formula & symmetry & case & functional & remark & result \\
\hline
spinel ZnSc2O4 & - & - & LDA & without LO-TO splitting & highest phonon wavenumber at q = 0 (without LO–TO splitting) 640 cm-1 \\
Al2SeS & P-3m1 & at the lattice parameters of Ga2SeS & LDA & - & bulk elastic modulus 40 GPa \\